DFT results

crystal, symmetry, theory, result
Ba3(AsO4)2, R-3m, r2SCAN, bulk modulus B_0 78 GPa
PdSeBr₂, P1̄, r2SCAN+rVV10 shifted to the HSE06 gap, calculated absorption onset relative to the band gap 0.18 eV; direct absorption onset at α = 10 μm⁻¹ 2.19 eV; direct absorption coefficient at 589 nm 5.2 per μm; ideal solar conversion efficiency of a 0.5 micron thick PV cell without phonon-assisted absorption 21.0 %
FeRu2Ir6, C2/m, r2SCAN, ρλ product along the least favorable axis 15.2 ×10⁻¹⁶ Ω m²
Ti₈C₄ON₃, R3̄m, r2SCAN, volume per atom 9.8 Å³ per atom